DFT results

crystal, case, method, remark, result
In-N bond breaking by OH⁻(aq) in InN modeled as an In(NH2)2(NH3)-NHIn(NH2)2(NH3) cluster, "microsolvated by 3 additional H2O, c(etchant) = 1 mol/L, bond hydrolysis", ωB97M-V/SMD//B3LYP-D4, "this method missed its lab check; the metal has fewer neighbors than in many solids, so may react far more easily than its film; the metal may hold too few waters; ωB97M-V's barriers on metals are below measured ones; forms with a further bridge, which can be much lower, were left out", gas-phase electronic part of the Gibbs energy barrier at 25 °C 22.2 kJ/mol; continuum solvation part of the Gibbs energy barrier at 25 °C 16.6 kJ/mol; zero-point part of the Gibbs energy barrier at 25 °C 1.4 kJ/mol; thermal enthalpy part of the Gibbs energy barrier at 25 °C -3.7 kJ/mol; entropic (-TΔS) part of the Gibbs energy barrier at 25 °C 7.8 kJ/mol
the aqueous cleavage of the Ti-O bond of TiF3-OTi(OH)3 (a cluster model of TiO2) by water, "3 further explicit waters, in pure water, hydrolysis", ωB97M-V/SMD//B3LYP-D4, "this method missed its lab check; the metal has fewer neighbors than in many solids, so may react far more easily than its film; the metal may hold too few waters; ωB97M-V's barriers on metals are below measured ones; forms with a further bridge, which can be much lower, were left out", gas-phase electronic part of the Gibbs energy barrier at 25 °C 63.2 kJ/mol; continuum solvation part of the Gibbs energy barrier at 25 °C -12.8 kJ/mol; zero-point part of the Gibbs energy barrier at 25 °C -4.5 kJ/mol; thermal enthalpy part of the Gibbs energy barrier at 25 °C -2.8 kJ/mol; entropic (-TΔS) part of the Gibbs energy barrier at 25 °C 5.4 kJ/mol
the aqueous cleavage of the Si-N bond of Si(NH2)2(OH)-NHSiH3 (a cluster model of silicon nitride) by OH⁻, "6 further explicit waters, etchant at 1 mol/L, associative path", ωB97M-V/SMD//B3LYP-D4, this method missed its lab check; ωB97M-V's Si-N barriers are far below those from measured etch rates, gas-phase electronic part of the Gibbs energy barrier at 25 °C 88.6 kJ/mol; continuum solvation part of the Gibbs energy barrier at 25 °C -34.4 kJ/mol; zero-point part of the Gibbs energy barrier at 25 °C -5.0 kJ/mol; thermal enthalpy part of the Gibbs energy barrier at 25 °C -2.9 kJ/mol; entropic (-TΔS) part of the Gibbs energy barrier at 25 °C 7.3 kJ/mol
Si-H bond cleavage in SiH(GeH3)2-H (SiGe cluster model) by aqueous NH2O⁻, "explicit solvation by 3 further H2O, 1 mol dm⁻³ etchant, by an associative mechanism", ωB97M-V/SMD//B3LYP-D4, this method missed its lab check, gas-phase electronic part of the Gibbs energy barrier at 25 °C -10.3 kJ/mol; continuum solvation part of the Gibbs energy barrier at 25 °C 34.5 kJ/mol; zero-point part of the Gibbs energy barrier at 25 °C -2.5 kJ/mol; thermal enthalpy part of the Gibbs energy barrier at 25 °C 0.5 kJ/mol; entropic (-TΔS) part of the Gibbs energy barrier at 25 °C 52.7 kJ/mol
the aqueous cleavage of the Ge-Si bond of GeH(OH)2-SiH3 (a cluster model of SiGe) by OH⁻ with N(CH3)4⁺, "3 further explicit waters, etchant at 1 mol/L, its parts already together, associative path", ωB97M-V/SMD//B3LYP-D4, this method missed its lab check; ωB97M-V's barriers for Ge and SiGe are far above those from measured etch rates, gas-phase electronic part of the Gibbs energy barrier at 25 °C -95.7 kJ/mol; continuum solvation part of the Gibbs energy barrier at 25 °C 114.8 kJ/mol; zero-point part of the Gibbs energy barrier at 25 °C -1.5 kJ/mol; thermal enthalpy part of the Gibbs energy barrier at 25 °C -1.4 kJ/mol; entropic (-TΔS) part of the Gibbs energy barrier at 25 °C 55.8 kJ/mol
neutral hydrolysis in water of the Si–C linkage in SiF3–CH2OH (cluster model of a low-k film as made or after plasma exposure), "model with 3 extra explicit waters, reacting associatively in pure water", ωB97M-V/SMD//B3LYP-D4, this method missed its lab check, gas-phase electronic part of the Gibbs energy barrier at 25 °C 130.2 kJ/mol; continuum solvation part of the Gibbs energy barrier at 25 °C -45.8 kJ/mol; zero-point part of the Gibbs energy barrier at 25 °C -0.7 kJ/mol; thermal enthalpy part of the Gibbs energy barrier at 25 °C -2.9 kJ/mol; entropic (-TΔS) part of the Gibbs energy barrier at 25 °C 50.8 kJ/mol
Ge-H bond cleavage of cluster GeH2(SiH3)-H (SiGe model) by OH⁻(aq) with N(CH3)4⁺(aq), "direct reaction with 1 M pre-associated etchant without forming an adduct, 3 extra explicit solvent waters", ωB97M-V/SMD//B3LYP-D4, "this method missed its lab check; rough, as its top isn't a saddle; ωB97M-V's barriers for Ge and SiGe are far above those from measured etch rates", gas-phase electronic part of the Gibbs energy barrier at 25 °C 135.0 kJ/mol; continuum solvation part of the Gibbs energy barrier at 25 °C -60.8 kJ/mol; zero-point part of the Gibbs energy barrier at 25 °C -3.7 kJ/mol; thermal enthalpy part of the Gibbs energy barrier at 25 °C 3.6 kJ/mol; entropic (-TΔS) part of the Gibbs energy barrier at 25 °C 41.3 kJ/mol
the aqueous oxidation of the Ge-Ge bond of GeH2(OH)-GeH3 (a cluster model of germanium) by ClO⁻, "3 further explicit waters, etchant at 1 mol/L, multistep oxidation", ωB97M-V/SMD//B3LYP-D4, "this method missed its lab check; only the oxidant's O transfer was searched, and its Cl transfer may be much faster; ωB97M-V's barriers for Ge and SiGe are far above those from measured etch rates", gas-phase electronic part of the Gibbs energy barrier at 25 °C -26.7 kJ/mol; continuum solvation part of the Gibbs energy barrier at 25 °C 52.4 kJ/mol; zero-point part of the Gibbs energy barrier at 25 °C 10.6 kJ/mol; thermal enthalpy part of the Gibbs energy barrier at 25 °C -2.8 kJ/mol; entropic (-TΔS) part of the Gibbs energy barrier at 25 °C 61.4 kJ/mol
Ti–O bond cleavage in Ti(OH)3-OTi(OH)3 (TiO2 cluster model) by HO2⁻ in aqueous solution with the anion's O–O bond left intact, "plus 3 explicit H2O, etchant conc. 1 M, route beginning with attachment of the incoming group to the metal", ωB97M-V/SMD//B3LYP-D4, "this method missed its lab check; the metal has fewer neighbors than in many solids, so may react far more easily than its film; the metal may hold too few waters; ωB97M-V's barriers on metals are below measured ones; forms with a further bridge, which can be much lower, were left out", gas-phase electronic part of the Gibbs energy barrier at 25 °C 93.9 kJ/mol; continuum solvation part of the Gibbs energy barrier at 25 °C -53.7 kJ/mol; zero-point part of the Gibbs energy barrier at 25 °C -5.5 kJ/mol; thermal enthalpy part of the Gibbs energy barrier at 25 °C 1.2 kJ/mol; entropic (-TΔS) part of the Gibbs energy barrier at 25 °C -2.3 kJ/mol
wet-etch step in which aqueous F⁻ breaks the Si-O bond of the SiO2 cluster model Si(OSiH3)3-OH, "explicit solvation by 3 further H2O, 1 mol dm⁻³ etchant, by an associative mechanism", ωB97M-V/SMD//B3LYP-D4, this method missed its lab check, gas-phase electronic part of the Gibbs energy barrier at 25 °C -44.2 kJ/mol; zero-point part of the Gibbs energy barrier at 25 °C 1.4 kJ/mol; thermal enthalpy part of the Gibbs energy barrier at 25 °C -5.2 kJ/mol
aqueous-phase scission of the Si-O linkage by F⁻ in the Si(CH3)(OH)2-OSiH3 cluster representing a low-κ organosilicate dielectric, "explicit solvation by 4 further H2O, 1 mol dm⁻³ etchant, by an associative mechanism", ωB97M-V/SMD//B3LYP-D4, this method missed its lab check, gas-phase electronic part of the Gibbs energy barrier at 25 °C -90.4 kJ/mol; continuum solvation part of the Gibbs energy barrier at 25 °C 76.0 kJ/mol; zero-point part of the Gibbs energy barrier at 25 °C 15.2 kJ/mol; thermal enthalpy part of the Gibbs energy barrier at 25 °C -4.7 kJ/mol; entropic (-TΔS) part of the Gibbs energy barrier at 25 °C 64.8 kJ/mol
"breaking of the Si-N bond in a cluster model of SiCN, Si(CH3)(OH)2-NHSiH3, by H3PO4 with H3O⁺ participation in the aqueous phase", "3 extra explicit H2O, [preassociated etchant] = 1 M, associative mechanism", ωB97M-V/SMD//B3LYP-D4, this method missed its lab check; ωB97M-V's Si-N barriers are far below those from measured etch rates, gas-phase electronic part of the Gibbs energy barrier at 25 °C -62.0 kJ/mol; continuum solvation part of the Gibbs energy barrier at 25 °C 14.7 kJ/mol; zero-point part of the Gibbs energy barrier at 25 °C 26.1 kJ/mol; thermal enthalpy part of the Gibbs energy barrier at 25 °C -5.4 kJ/mol; entropic (-TΔS) part of the Gibbs energy barrier at 25 °C 68.8 kJ/mol